Simulation summary

Q: What does r²SCAN+rVV10 with HSE06 band edges give for Pnma InSbS3(001) on P42/mnm TiO2(100)?
A: The VBO (InSbS3 − TiO2) is 1.52 eV and the CBO (InSbS3 − TiO2) is 0.294 eV.

Q: What does r²SCAN+rVV10 with HSE06 band edges give for F-43m LiZnP(110) on R32 Ga7Te10(01-12)?
A: The VBO (LiZnP − Ga7Te10) is -0.171 eV and the CBO (LiZnP − Ga7Te10) is 0.194 eV.